DFT results

a-GeSe, reaction Ge-Se + H2 → Ge-H + H-Se of one molecule with one Ge-Se bond, representative scissile bond of 2.52 Å, attacked Ge center 3-fold coordinated by Se, departing Se 2-fold by Ge with a bond angle of 109° by rev-vdW-DF2 on r2SCAN+rVV10 geometries (remark: not checked against measurements; a learned potential made the glass; includes a lasting rearrangement of the glass) -> energy of the molecule beside the bond before it reacts (relative to the free gas and the empty glass) 0.26 eV
SiGe (F-43m) at a substitutional Mn doping level of 7.3×10²⁰ cm⁻³ (Ge-site dopant fraction x = 3.12%), atomically ordered alloy, neutral dopants on a regular lattice, r2SCAN cell of the dopant-free crystal, SOC off by r2SCAN meta-GGA (remark: not checked against measurements; its carriers are neither clearly free nor bound) -> magnetic moment per dopant 3 μB, magnetic moment on Mn 3.51 μB, magnetic moment on Mn's neighbors -0.30 μB
the reaction Si2Cl6* → 2 SiCl3* on Si-terminated tetragonal MoSi2(112) precovered with 4.8 I per nm², 1.24 nm² cell by r2SCAN+rVV10//rev-vdW-DF2 (remark: the same calculation in rev-vdW-DF2 missed its lab check on clean surfaces' barriers; the barrier may be too high, as the path starts above the reactants' lowest state; the surface itself rearranges; the layer rearranges into a higher form than its reference, and a lower one may exist; the clean surface's value is doubtful) -> energy of the transition state less that on the clean surface, both relative to the gas 2.36 eV
heavily tellurium-doped 4H-SiC (P6_3mc) with 0.781% carbon-site substitution (3.8×10²⁰ cm⁻³), neutral periodic dopants at a hexagonal site (4 Si neighbours), undoped r2SCAN lattice, m site symmetry, no spin-orbit by r2SCAN meta-GGA (remark: not checked against measurements; another form is close in energy, and other methods may prefer it) -> shift on doping of the lowest level into which the valence band edge splits -0.082 eV, spectral weight of the lowest level into which the valence band edge splits 27 %, shift on doping of the second-lowest level into which the valence band edge splits 0.048 eV, spectral weight of the second-lowest level into which the valence band edge splits 41 %, shift on doping of the third-lowest level into which the valence band edge splits 0.251 eV, spectral weight of the third-lowest level into which the valence band edge splits 16 %
NbAl$_3$ (#139), Pd$_{Nb}$ center by r2SCAN meta-GGA -> Bader charge of Pd -1.77 e, magnetic moment of Pd 0 μB, relaxation volume -1.5 Å³, shortest Pd-Al distance 2.64 Å
ordered Hf$_{0.5}$Zr$_{0.5}$O$_2$ (#7), Ga$_{Hf}$-W$_{Hf}$, polar orthorhombic phase, Hf and Zr in alternate (001) planes, charge 0, spin 1/2, about C1 symmetry, nucleus: W with 7 O at 1.89 to 2.28 Å, part of the defect and with the most spin by DD-PBE0 on HSE06 geometries (remark: transition-metal guests' couplings missed their lab check; much of the isotropic part may be the PAW potential's error; the PAW potential made test molecules' isotropic parts too large; the orbital term is left out, and may be large; the isotropic part lacks core polarization) -> isotropic ¹⁸³W hyperfine coupling a -195 MHz
α-quartz SiO2 (P3221), F on O's site next to Hf on Si's site, net spin 0 μB at charge +1 and 1 μB at charge 0, in a metastable form at charge 0 by HISS (remark: it has rearranged away from the named sites; one charge is never the lowest (negative U); one vibration describes it poorly; from an extrapolated curve; such barriers missed their lab check, and real ones can be far lower) -> classical capture barrier from the configuration-coordinate curves (electron capture at charge +1) 0.02 eV
polar orthorhombic (Pca21) HfO2 with Sc on 12.5% of the cation sites and compensating vacancies on 3.12% of the O sites, clamped to the polar phase's (001) plane at -2% biaxial strain, in its own lowest orientation, one quasi-random Hf28Sc4O62 cell by r2SCAN meta-GGA (remark: not checked against measurements) -> calculated band gap (counting any defect levels) 4.36 eV
α-PdCl$_2$(110), reaction Pd(NMe3)2* + 2 Cl* → Pd vacancy + PdCl2(NMe3)2(g) at a top Pd atom (originally bonded to 4 Cl), periodic surface cell, 1.55 nm² in area by HSE06-D3(BJ)//r2SCAN+rVV10 (remark: not checked against measurements; a state may be metastable) -> desorption energy of the etch product 2.84 eV
a-InGaZnO (In:Ga:Zn = 10:1:1), O atom (bonded to 3 In; 3.98 Å from the defect) at interstitial H (charge +1; as a hydroxyl; nearest metals In at 2.6 Å, Ga at 2.7 Å, In at 2.7 Å, In at 3.3 Å and In at 3.4 Å) by r2SCAN meta-GGA (remark: not checked against measurements; a learned potential made the glass; includes a lasting rearrangement of the glass; without the cell's charged background, about 0.2 eV higher per unit of positive charge; with the core hole its sign may differ) -> initial-state O 1s binding-energy shift (relative to its element's mean in the defect-free film) -0.37 eV, initial-state O 1s binding-energy shift (relative to the same atom without the defect) 0.10 eV
reaction of adsorbed Si$_2$H$_6$ with adsorbed chlorine to form adsorbed SiH$_3$SiH$_2$ and adsorbed HCl on Si/Ti-terminated C54-TiSi$_2$(131), with cell axes ordered a < b < c by rev-vdW-DF2 (remark: this method missed its lab check; only an estimate, as no saddle converged; a reactant or product has no intact minimum) -> activation barrier from the separately adsorbed reactants 2.19 eV
BHOC(CH$_3$)(CHC(CH$_3$)(O))* → BOC(CH$_3$)(CHC(CH$_3$)(O))* + H* on Mo(111) by harmonic transition-state theory on r2SCAN+rVV10//rev-vdW-DF2 (remark: the same calculation in rev-vdW-DF2 missed its lab check on barriers) -> log10 of the forward rate constant in s⁻¹ (200 °C) 11.6, log10 of the forward rate constant in s⁻¹ (300 °C) 11.9, log10 of the forward rate constant in s⁻¹ (400 °C) 12.1, log10 of the backward rate constant in s⁻¹ (300 °C, per site at unit coverages) 10.5
monoclinic HfO$_2$, Si$_{Hf}$-W$_{Hf}$, overall spin moment 2 μB when the defect charge is -2, 1 μB when it is -3, metastable arrangement when it is -2 by HISS (remark: the pair isn't bound at some charges; such values missed their lab check) -> vertical photoionization energy (electron release from charge -3) 1.32 eV
MoF$_5$(ads) → MoF$_4$(ads) + F(ads) on Mo$_3$Si(110) (Si termination, Mo precoverage 17.7 nm⁻²), slab area 1.35 × 10⁻¹⁴ cm² per cell by harmonic transition-state theory on r2SCAN+rVV10//rev-vdW-DF2 (remark: the same calculation in rev-vdW-DF2 missed its lab check on clean surfaces' barriers; may include the slab's own magnetism; an adsorbed state may be short-lived; it may split as it lands; may be too fast, as any rise to the separated fragments isn't counted; further bonds break past the saddle) -> log10 of the forward rate constant in s⁻¹ (200 °C) 10.6, log10 of the forward rate constant in s⁻¹ (300 °C) 10.9, log10 of the forward rate constant in s⁻¹ (400 °C) 11.2
alpha-Al$_2$O$_3$, Au$_{Al}$ center, charge -1, spin 1/2, about C1 symmetry, nucleus: O with 3 Al at 1.82 to 1.95 Å and 1 Au at 2.28 Å, 2.28 Å from the atom with the most spin by HSE06 hybrid DFT -> isotropic ¹⁷O hyperfine coupling a -48.6 MHz, axial ¹⁷O hyperfine coupling b (A∥ = a + 2b) -16.6 MHz, quadrupole coupling eQVzz/h of ¹⁷O 2.01 MHz, field-gradient asymmetry η 0.84, net spin on the atom (in its Voronoi cell) 0.094 electrons, net s spin on the atom (in its PAW sphere) 0.006 electrons
reaction Hf(N(CH3)2)3(NH2)(Cp)* → Hf(N(CH3)2)2(NH2)(Cp)* + N(CH3)2* on Hf/N-terminated HfN(100) by r2SCAN+rVV10//rev-vdW-DF2 (remark: this method puts whole depositions too far uphill) -> reaction energy (each species adsorbed separately) -0.63 eV
unmodified GaN (10$\bar{1}$0) surface, ordered monolayer of the phosphonic acid C7H9O3P (R-PO(OH)2 → RPO3H* + H*, R = benzyl, H* on a surface anion) by optB88-vdW on rev-vdW-DF2 geometries (remark: not checked against measurements; a small difference, which magnifies errors; at one density or more, protons moved, so the layer isn't quite the equation's product) -> reaction energy per added molecule (on going from 2.43 to 3.04 per nm², negative if favourable) -5.2 eV, reaction energy per added molecule (on going from 3.04 to 4.06 per nm², negative if favourable) -2.0 eV
zinc-blende ZnS (F-43m), Cu on Zn's site, net spin 1 μB at charge 0 and 0 μB at charge -1 by HISS -> mass-weighted displacement ΔQ between the charge states (0/-1) 1.69 amu^½ Å, largest displacement of an atom between the charge states (0/-1) 0.08 Å
α-quartz GeO$_2$, Al$_{Ge}$-F$_{O}$, charge 0, atom: Al with 3 O at 1.70 to 1.72 Å and 1 F at 1.87 Å, part of the defect by PBEsol ΔSCF on r2SCAN geometries (remark: such values missed their lab check, which had only other elements) -> core-level Al 2p binding-energy shift (relative to Al on Ge's site at charge -1) 1.60 eV
(0001) face of wurtzite-structure ZnO after hydroxylation, carrying 5.6 OH bridges per nm², C atom (in C10H14InO4; bonded to H and 2 C; one of 2 alike) of the adsorbed product of the step O-H* + In(acac)3 → O-In(acac)2* + Hacac, at a coverage of 0.92/nm² by PBEsol ΔSCF on r2SCAN+rVV10 geometries (remark: not checked against measurements; the slab has an unscreened polarization field; the product may have lower forms) -> core-level C 1s binding-energy shift (relative to C bonded to H and 2 C in gaseous In(acac)3) -1.56 eV
CH$_3$C(O)CHCCH$_2$ on η2-CuAl(001) with mixed Al/Cu termination (cell axes ordered b < c < a) by detailed balance with unit sticking on RPBE//rev-vdW-DF2 (remark: the same calculation in rev-vdW-DF2 missed its lab check on binding energies) -> log10 of the desorption rate constant in s⁻¹ (200 °C) -2.2, log10 of the desorption rate constant in s⁻¹ (300 °C) 1.5, log10 of the desorption rate constant in s⁻¹ (400 °C) 4.1
4H-SiC, Rh$_{C}$ center, polytype 4H, site C(k), defect charge -1, Rh off-site after relaxation, scattering by free carriers excluded, direction-averaged by r2SCAN + T-matrix and Boltzmann transport (remark: this method missed its lab check on dopants that give free carriers; the defect's scattering is probably a little low) -> lattice thermal conductivity at 300 K (1e17 defects/cm³) 423 W/(m K), lattice thermal conductivity at 300 K (1e18 defects/cm³) 391 W/(m K), lattice thermal conductivity at 300 K (1e19 defects/cm³) 292 W/(m K), lattice thermal conductivity at 300 K (1e20 defects/cm³) 143 W/(m K)
non-crystalline In-Ga oxide of metal composition In:Ga = 1:5, Ga atom (bonded to 4 O; 2.66 Å from the defect) at an O vacancy holding one H (charge +1; as H on metal; the missing O was bonded to 4 Ga; nearest metals Ga at 1.9 Å, Ga at 2.1 Å, Ga at 2.5 Å, Ga at 2.7 Å and Ga at 3.0 Å) by HSE06 on r2SCAN geometries (remark: such values missed their lab check; a learned potential made the glass; the structure isn't a minimum in HSE06; includes a lasting rearrangement of the glass) -> quadrupole coupling C_Q of ⁷¹Ga -13.3 MHz
parallel-stacked MoSi$_2$N$_4$ bilayer at the 50% point between AbBcBbA BcCaCcB and AbBcBbA CaAbAaC, +2% in-plane biaxial strain, sites labeled bottom to top, uppercase for anions and lowercase for cations by rev-vdW-DF2 (remark: not checked against measurements) -> energy relative to AbBcBbA BcCaCcB stacking 13.42 meV per unit cell, interlayer spacing between the facing atomic planes 3.080 Å